DFT results

ZrCoGa in P-62m by r2SCAN, Reuss's bound at 300 K -> r2SCAN-calculated K_Reuss at 300 K 137.8 GPa
Cu2BeGeS4 in I-4, temperature: 300 by DFT-r2SCAN -> largest eigenvalue of κ_lat (r2SCAN, phonon BTE, T = 300 K) 8.29 W m⁻¹ K⁻¹, average lattice thermal conductivity κ_L at 300 K without isotope scattering (Boltzmann transport equation, r2SCAN) 8.32 W m⁻¹ K⁻¹, Γ_4ph/Γ_total of heat-carrying phonons at 300 K (r2SCAN, BTE) 11.9 %, phonon MFP at 50% of cumulative κ_L at 300 K from the Boltzmann transport equation with r2SCAN 160.6 nm, r2SCAN-BTE κ_l ∥ a at 300 K 8.24 W m⁻¹ K⁻¹, component of the lattice thermal conductivity tensor along b at 300 K (DFT-r2SCAN, BTE) 8.24 W m⁻¹ K⁻¹
(101)-oriented Be2GeSiP4 surface in I-4 by r2SCAN+rVV10 -> γ_surf 1.38 J m-2
Ca4BiI5 in C2/m by DFT-HSE06 -> computed E_g^dir 2.14 eV, density 4.14 g/cc, energy above the convex hull of competing phases 6 meV atom⁻¹
(312)-oriented In4Te surface in I4/m by r2SCAN+rVV10 (remark: perhaps lowered by a distortion) -> γ_surf 0.33 J m-2
AgInGeSe4 in I-4 by DFT-r2SCAN -> computed E_g^dir 1.34 eV
SrCa2UN4 in Fmm2 by DFT-r2SCAN -> net spin moment 0.00 μB/atom
Mg2SeS in P-4m2 by AMSET without the carriers' screening of phonons (r2SCAN's bands fitted to HSE06's, with spin-orbit coupling) -> POP share of the total electron scattering rate at 900 K (pure crystal) 96 %, n-type power factor anisotropy at 900 K (AMSET, best-axis peak over worst-axis value at the same doping) 1.2, n-type PF_max at 900 K (AMSET, best axis) 4.9 μW/(cm K²), σ (AMSET, n_e = 10¹⁹ cm⁻³, T = 900 K) 33 S/cm, electron mobility at n = 10¹⁹ cm⁻³ and 900 K (AMSET) 21 cm2/V·s
Cd3MnTe4 in I-42m by PBEsol+U, on the structure from r2SCAN -> high-frequency relative permittivity 8.26
Cu2CdGeTeSe3 in Cm by r2SCAN with independent particles and HSE06's gap -> spread in the absorption edge across light polarizations 0.12 eV, ε_∞ (IPA) 10.39, theoretical maximum solar cell efficiency for a film 500 nm thick 24.8 %, optical absorption coefficient α at 589 nm 24.57 per μm
Nb2InB in P63/mmc, wavelength: 633, thickness: 10 by r2SCAN, from the optical spectrum -> ω_p,intra 2.99 eV
MgSc2O4 in Cmce, (100) surface by DFT-r2SCAN (remark: perhaps lowered by a distortion) -> γ_surf 2.58 J m-2